Simulation summary

Q: What does LDA give for K2Cd2STeSe [Cm] (remark: doubtful: it includes the strain energy of another functional's geometry)?
A: The alloy formation enthalpy from the C2/m parent compounds K2Cd2STe2 and K2Cd2SSe2 is 5.321 meV/atom.